Simulation summary

| crystal | symmetry | case | theory | remark | result |
|---|---|---|---|---|---|
| As1 Ga1 | - | Au_Ga, charge 0, spin 1, about C3v symmetry, nucleus: As with 4 Ga at 2.45 Å, 6.26 Å from the atom with the most spin, mean of 3 alike | DD-PBE0 on HSE06 geometries | the ground state is unsure; sensitive to the k-mesh | ⁷⁵As NQCC -3.29 MHz; ∫(ρ↑ − ρ↓) dV over the atom's Voronoi cell 0.022 electrons |
| wurtzite GaN | P63mc | As on N's site next to P on N's site, charge +1, spin 1/2, about C1 symmetry, nucleus: As with 4 Ga at 2.29 to 2.35 Å, part of the defect and with the most spin | DD-PBE0 on HSE06 geometries | - | ⁷⁵As NQCC 163 MHz; ∫(ρ↑ − ρ↓) dV over the atom's Voronoi cell 0.294 electrons |
| Ga1 P1 | - | As_Ga, charge -1, spin 1/2, about C3v symmetry, nucleus: As with 3 P at 2.40 to 2.42 Å, part of the defect and with the most spin | DD-PBE0 on HSE06 geometries | a mean over unlike nuclei or directions | ⁷⁵As NQCC -197 MHz; ∫(ρ↑ − ρ↓) dV over the atom's Voronoi cell 0.295 electrons |
| rutile GeO2 | - | (As_Ge + F_O) complex, charge +1, spin 1/2, about Cs symmetry, nucleus: As with 5 O at 1.78 to 1.94 Å, part of the defect and with the most spin | HSE06 | this charge is never the stable one | ⁷⁵As NQCC -62.4 MHz; EFG asymmetry (V_xx − V_yy)/V_zz 0.33; ∫(ρ↑ − ρ↓) dV over the atom's Voronoi cell 0.340 electrons; s contribution to the site's PAW-sphere spin magnetisation 0.278 electrons; p-orbital spin population in the atom's PAW sphere 0.055 electrons; N_d↑ − N_d↓ in the atom's PAW sphere 0.002 electrons |
| α-quartz SiO2 | - | (As_Si + Ga_Si) complex, charge -1, spin 1/2, about C1 symmetry, nucleus: As with 4 O at 1.69 to 1.88 Å, part of the defect and with the most spin | HSE06 | this charge is never the stable one | ⁷⁵As NQCC -131 MHz; EFG asymmetry (V_xx − V_yy)/V_zz 0.10; ∫(ρ↑ − ρ↓) dV over the atom's Voronoi cell 0.381 electrons; s contribution to the site's PAW-sphere spin magnetisation 0.164 electrons; p-orbital spin population in the atom's PAW sphere 0.090 electrons; N_d↑ − N_d↓ in the atom's PAW sphere 0.013 electrons |